Calculated properties

Within hybrid DFT (HSE06), V_Ge-V_Ge in germanium (at the measured lattice, charge -2, spin 1, about C2h symmetry, nucleus: Ge with 4 Ge at 2.45 to 2.46 Å, 6.19 Å from the atom with the most spin, mean of 4 alike) (remark: the ground state is unsure; probably depends on the cell's size; the isotropic part lacks core polarization) is found to have an a_iso(⁷³Ge) of -5.69 MHz and a b(⁷³Ge) (hyperfine tensor with A∥ = a + 2b) of -0.49 MHz.
A V_Si center in zinc-blende SiGe (an ordered alloy, charge -1, spin 3/2, about Td symmetry, nucleus: Ge with 4 Si at 2.40 to 2.41 Å, 4.07 Å from the atom with the most spin, mean of 12 alike) was studied in DD-PBE0 on HSE06 geometries (remark: the isotropic part lacks core polarization), where its a_iso(⁷³Ge) equals -2.95 MHz and its b(⁷³Ge) (hyperfine tensor with A∥ = a + 2b) equals -0.64 MHz.
A V_Ge center in argutite (germanium dioxide) (charge -2, spin 1, about Ci symmetry, nucleus: Ge with 6 O at 1.87 to 1.94 Å, 3.27 Å from the atom with the most spin, mean of 2 alike) was studied in hybrid DFT (HSE06) (remark: the isotropic part lacks core polarization), where its a_iso(⁷³Ge) equals 0.68 MHz and its b(⁷³Ge) (hyperfine tensor with A∥ = a + 2b) equals -0.04 MHz.